DFT results

When a Si atom (bonded to 4 O at 1.53 to 1.69 Å; 1.5 Å from the defect's centre; 4.0 Å into the amorphous SiO2 from the interface) at an O dangling bond (backed by one Si) (charge -1; 5.5 Å into the amorphous SiO2 from the interface) in a stack of SiO2 on Si0.5Ge0.5(001) strained to Si is calculated with HSE06 ΔSCF (remark: atoms' shifts narrowly missed their lab check; one small model of the interface; the alloy is an ordered stand-in; the frozen core made Si's shifts 12% too large in test molecules; includes this model's interface dipole), the Si 2p core-level shift (CLS) from the mean binding energy inside the Si0.5Ge0.5 in the absence of the defect is 1.06 eV.
We ran r²SCAN on tantalum mononitride (TaN) (space group P-6m2) (WC-type structure, in compression along [0001], other stresses relaxed) (remark: past the first instability in r2SCAN) and found that its E_strain at 20% compressive strain is 1651.4 meV per atom.
We ran r²SCAN on C bound to the Mo vacancy in trimolybdenum silicide (Mo3Si) (space group Pm-3n) (C next to 1 Si and 5 Mo, including the vacancy's formation, C taken from diamond, removed Mo referred to the pure element) (remark: not checked against measurements) and found that its solution energy without ZPE correction is 3.59 eV.
When an O atom (bonded to 4 Zn at 1.85 to 2.48 Å) in amorphous oxide of Ga and Zn in the atomic ratio 1:2 (defect-free, quenched sample 4) is calculated with LAK on r2SCAN geometries (remark: such values missed their lab check; a learned potential made the glass), the ¹⁷O QCC (C_Q) is 3.04 MHz.